PBE+D3(BJ) run on Cd5ZnO6 [P-3m1, no. 164], neutral Cd vacancy (site 1 of 3), 36-site supercell (remark: doubtful: the moment doesn't fit the electron count, so bands are partly filled on this k-mesh) finished: calculated gap between the highest occupied and lowest unoccupied levels = 0.000 eV
PBE run on Ti3CN2 [P-3m1, no. 164], O dopant on a N site, 1/8 substitution finished: substitution energy E_sub = -1.69 eV
PBE run on ordered LuTa0.5Nb0.5O4 [P2, no. 3], neutral O vacancy (site 1 of 4), vs. pure elements, 24 atoms/cell finished: energy of formation = 5.74 eV
PBE run on Si2GeN4 [P21/m, no. 11], (010) facet, 7.4 Å thick finished: calculated smallest valence-to-conduction band gap at the same k-point = 1.083 eV
WC run on ordered In0.5Ga0.5P0.5As0.5 [R3m, no. 160], (11-20) facet, 6.1 Å thick finished: E_vac − E_VBM = 5.02 eV
PBE run on CoAg [P-6m2, no. 187], (11-20) facet, 5.3 Å thick finished: density of states within about 0.2 eV of the Fermi energy = 1.035 states/eV per atom, spin polarization ratio near the Fermi energy = -64.10 %, highest spin moment of any atom = 1.815 μB
r2SCAN run on spinel LiTi2O4 [Fd-3m, no. 227] finished: density of states within about 0.4 eV of the Fermi energy = 0.345 states/eV per atom
WC run on Si2GeO6 [C2, no. 5], neutral O vacancy (site 3 of 3), vs. pure elements, 54 atoms/cell (remark: doubtful: it includes the strain energy of another functional's geometry) finished: energy of formation = 5.13 eV
PBE+D3(BJ) run on hexagonal Na3Sb [P63/mmc], (0001) surface, 19.1 Å film finished: E_vac − E_VBM = 2.82 eV; vs experiment: Na3Sb (P63/mmc): ionisation energy = 3.1 eV (film, effective photoemission threshold of photocathode)
HSEsol run on MoSeTe [P63mc, no. 186], freestanding sheet, 2 ML (remark: doubtful) finished: electron affinity (EA) = 3.40 eV
r2SCAN run on ordered Sn0.625Si0.375 [P-43m, no. 215] (remark: doubtful: it includes the strain energy of another functional's geometry) finished: mixing energy relative to Si and Sn in the Fd-3m structure = 143.4 meV/atom
revPBE+D3(BJ) run on NaCl-type lithium bromide, (001) facet, 16.2 Å thick finished: E_vac − E_VBM = 6.78 eV
r2SCAN run on In2AlP3 [P3m1, no. 156], (11-20) facet, 8.1 Å thick (remark: doubtful: it includes the strain energy of another functional's geometry) finished: surface energy γ = 0.76 J/m²
PBEsol run on TiFeSb [F-43m, no. 216], (110) facet, 4.2 Å thick finished: work function φ = 4.12 eV
PBE run on Co2Al5 [C2/m, no. 12], (100) facet, 8.4 Å thick finished: average nearest-neighbour interatomic distance = 2.545 Å, film thickness t from the outermost nuclear positions = 8.235 Å, minimum distance between any two atoms = 2.499 Å
HSE06@PBE run on NbSe2Br2, sheet finished: E_vac − E_VBM = 5.49 eV
r2SCAN run on MnP-type palladium monogermanide [Pnma, no. 62], (010) facet, 7.2 Å thick finished: work function φ = 4.57 eV
r2SCAN run on SiSn [P-6m2], (0001) surface, 20.9 Å film, hydrogen-capped finished: E_vac − E_VBM = 4.45 eV
PBE run on In3PSb2 [P3m1, no. 156], (11-20) facet, 6.8 Å thick finished: electron affinity (EA) = 4.31 eV
PBEsol run on InGa5As6 [P31m, no. 157], (10-10) facet, 6.1 Å thick finished: average nearest-neighbour interatomic distance = 2.446 Å, film thickness t from the outermost nuclear positions = 4.745 Å, minimum distance between any two atoms = 2.403 Å
PBE run on Ga3AlAs4 [P3m1] finished: a = 4.062 Å, c = 13.37 Å, mass per unit volume = 4.658 g/cm^3, average nearest-neighbour interatomic distance = 2.491 Å, minimum distance between any two atoms = 2.483 Å
PBEsol run on ordered InP0.25As0.75 [Amm2, no. 38] finished: enthalpy of formation = -0.19 eV per atom
WC run on Tl [P63/mmc], (11-20) surface, 6.9 Å film (remark: doubtful) finished: density of states within about 0.2 eV of the Fermi energy = 0.429 states/eV per atom
r2SCAN run on Nb2CoCuSn2 [P3m1, no. 156], (11-20) facet, 8.7 Å thick finished: density of states within about 0.2 eV of the Fermi energy = 0.724 states/eV per atom
PBEsol run on Ge3N4 (germanium(IV) nitride) [I-43d, no. 220] (remark: doubtful) finished: enthalpy of formation = -0.11 eV per atom; vs experiment: Ge3N4 (phase not stated): formation enthalpy = -61.9 kJ/mol, or -0.0917 eV/atom (298 K)
LDA run on SnGe3 [P3m1] finished: volume = 25.5 Å³ per atom
LDA run on ordered Sc0.5Al0.5N [Pna21, no. 33], (010) facet, 6.8 Å thick (remark: doubtful: it includes the strain energy of another functional's geometry) finished: surface energy γ = 2.09 J/m²
SCAN run on A15 Ta3Ge [Pm-3n] (remark: doubtful) finished: density of states within about 0.4 eV of the Fermi energy = 0.871 states/eV per atom
PBE+D3(BJ) run on SbAlSe3 [P3m1], neutral Se vacancy (next to 3 Sb), 35-atom cell finished: mean outward NN displacement Δr around the defect = -0.164 Å, maximum host-atom displacement = 0.190 Å
PBE run on Fe3PtPd2 [P4/mmm, no. 123] finished: enthalpy of formation = -0.12 eV per atom
SevenNet-0 (machine-learned potential) run on YGaAlN3 [Cm] finished: enthalpy of formation = -1.13 eV per atom
r2SCAN run on In2AlP2Sb [Imm2, no. 44], (100) facet, 10.5 Å thick finished: electron affinity (EA) = 4.11 eV